Formula; Space group; Case; Theory; Remark; Result
Nb; #229; isolated [110] wire in vacuum, 0.45 nm in diameter,, 4 atoms per repeat, 300 K, current along the wire; RPBE on rescaled r2SCAN geometries; "not checked against measurements; run without spin, though it may be magnetic"; ballistic conductance (Fermi level shifted by +0.1 eV) 4.23 G₀
AuAl2; #225; isolated [100] wire in vacuum, 0.48 nm in diameter,, 6 atoms per repeat, as Al4Au2, 300 K, current along the wire; DFT (r2SCAN); "not checked against measurements; very sensitive to the Fermi level; another spin state competes"; "ballistic conductance 1.74 G₀; ballistic conductance per cross-sectional area 0.749 ×10¹⁵ S/m²; ratio to the bulk's ballistic conductance per area 1.02; ratio to the bulk's conductivity (at the same constant relaxation time) 0.676"
PtAl2; Fm-3m; free-standing 1.05 nm diameter [110] nanowire, 21 atoms per repeat, as Al14Pt7, 300 K, current along the wire; PBEsol on rescaled r2SCAN geometries; "not checked against measurements; partly reconstructed from the ideal cut"; "ballistic conductance 6.42 G₀; ballistic conductance per cross-sectional area 0.578 ×10¹⁵ S/m²; ratio to the bulk's ballistic conductance per area 0.650; ratio to the bulk's conductivity (at the same constant relaxation time) 0.547"
Mo3Al; #223; isolated [111] wire in vacuum, 0.74 nm in diameter,, 24 atoms per repeat, as Al6Mo18, 300 K, current along the wire; PBEsol + non-self-consistent spin-orbit coupling on rescaled r2SCAN geometries; "not checked against measurements; functionals differ widely on its moments"; "ballistic conductance 3.64 G₀; ballistic conductance per cross-sectional area 0.673 ×10¹⁵ S/m²; ratio to the bulk's ballistic conductance per area 1.36; ratio to the bulk's conductivity (at the same constant relaxation time) 1.04"
TaC; Fm-3m; free-standing 1.04 nm diameter [110] nanowire, 24 atoms per repeat, as Ta12C12, 300 K, current along the wire; RPBE on rescaled r2SCAN geometries; not checked against measurements; "ballistic conductance 6.07 G₀; ballistic conductance per cross-sectional area 0.548 ×10¹⁵ S/m²; ratio to the bulk's ballistic conductance per area 0.518; ratio to the bulk's conductivity (at the same constant relaxation time) 0.200"
Cu2Al3; P-3m1; free-standing 1.16 nm diameter [2-1-10] nanowire, 30 atoms per repeat, as Al18Cu12, 300 K, current along the wire; DFT (r2SCAN); "not checked against measurements; magnetic here, unlike the bulk, perhaps spuriously; functionals differ widely on its moments; another spin state competes"; "ballistic conductance 7.30 G₀; ballistic conductance per cross-sectional area 0.533 ×10¹⁵ S/m²; ratio to the bulk's ballistic conductance per area 0.974; ratio to the bulk's conductivity (at the same constant relaxation time) 0.627; share of the ballistic conductance in the majority spin channel 56 %"
TiSi2; #63; isolated [001] wire in vacuum, 1.51 nm in diameter,, 45 atoms per repeat, as Ti15Si30, 300 K, current along the wire; RPBE on rescaled r2SCAN geometries; not checked against measurements; "ballistic conductance (Fermi level shifted by -0.2 eV) 7.06 G₀; ballistic conductance (Fermi level shifted by -0.1 eV) 7.06 G₀; ballistic conductance (Fermi level shifted by +0.1 eV) 7.23 G₀; ballistic conductance (Fermi level shifted by +0.2 eV) 9.67 G₀"
Pd2Al3; #164; isolated [0001] wire in vacuum, 0.97 nm in diameter,, 24 atoms per repeat, as Al14Pd10, 300 K, current along the wire; PBEsol + non-self-consistent spin-orbit coupling on rescaled r2SCAN geometries; not checked against measurements; "ballistic conductance (Fermi level shifted by -0.2 eV) 5.74 G₀; ballistic conductance (Fermi level shifted by -0.1 eV) 5.50 G₀; ballistic conductance (Fermi level shifted by +0.1 eV) 5.86 G₀; ballistic conductance (Fermi level shifted by +0.2 eV) 5.99 G₀"
Al3Hf; #139; isolated [100] wire in vacuum, 1.05 nm in diameter,, D022 structure, 20 atoms per repeat, as Al15Hf5, 300 K, current along the wire; PBEsol on rescaled r2SCAN geometries; "not checked against measurements; partly reconstructed from the ideal cut"; "ballistic conductance (Fermi level shifted by -0.2 eV) 5.81 G₀; ballistic conductance (Fermi level shifted by -0.1 eV) 6.12 G₀; ballistic conductance (Fermi level shifted by +0.1 eV) 6.48 G₀; ballistic conductance (Fermi level shifted by +0.2 eV) 6.45 G₀"
TaSi2; #180; isolated [2-1-10] wire in vacuum, 0.59 nm in diameter,, 9 atoms per repeat, as Ta3Si6, 300 K, current along the wire; DFT (r2SCAN); "not checked against measurements; partly reconstructed from the ideal cut; very sensitive to the Fermi level"; "ballistic conductance (Fermi level shifted by -0.2 eV) 2.67 G₀; ballistic conductance (Fermi level shifted by -0.1 eV) 1.72 G₀; ballistic conductance (Fermi level shifted by +0.1 eV) 1.00 G₀; ballistic conductance (Fermi level shifted by +0.2 eV) 1.05 G₀"
NiAl; #221; isolated [100] wire in vacuum, 2.33 nm in diameter,, 104 atoms per repeat, as Al52Ni52, 300 K, current along the wire; RPBE on rescaled r2SCAN geometries; not checked against measurements; "ballistic conductance (Fermi level shifted by -0.2 eV) 43.9 G₀; ballistic conductance (Fermi level shifted by -0.1 eV) 44.1 G₀; ballistic conductance (Fermi level shifted by +0.1 eV) 40.9 G₀; ballistic conductance (Fermi level shifted by +0.2 eV) 41.4 G₀"
OsSi; #221; isolated [100] wire in vacuum, 0.57 nm in diameter,, 6 atoms per repeat, as Os3Si3, 300 K, current along the wire; PBEsol + non-self-consistent spin-orbit coupling on rescaled r2SCAN geometries; "not checked against measurements; functionals differ widely on its moments; its moments gain little, and may vanish with more k-points; run without spin, though it may be magnetic"; "ballistic conductance (Fermi level shifted by -0.2 eV) 2.13 G₀; ballistic conductance (Fermi level shifted by -0.1 eV) 2.07 G₀; ballistic conductance (Fermi level shifted by +0.1 eV) 4.10 G₀; ballistic conductance (Fermi level shifted by +0.2 eV) 4.72 G₀"